Simulation summary

OH-covered amorphous SiO2 (4.1 nm⁻²), etch step (*O)3Si(OH) + HF(g) → (*O)3SiF + H2O(g) (HF replacing OH), 1.45 nm² cell, Si site starting with 1.60, 1.63, 1.64 and 1.64 Å bonds to O
functional: transition-state theory on ωB97M-V//r2SCAN+rVV10
remark: r2SCAN+rVV10 missed its lab check on barriers; one patch of a glass that a learned potential made; one site of one small amorphous model; the surface is metastable, as it has a lower form
log10 of the rate constant of crossing the barrier in s⁻¹ (from the adsorbed state, 25 °C): -10.2
log10 of the rate constant of crossing the barrier in s⁻¹ (from the adsorbed state, 250 °C): -0.5
log10 of the rate constant of crossing the barrier in s⁻¹ (from the adsorbed state, 600 °C): 4.6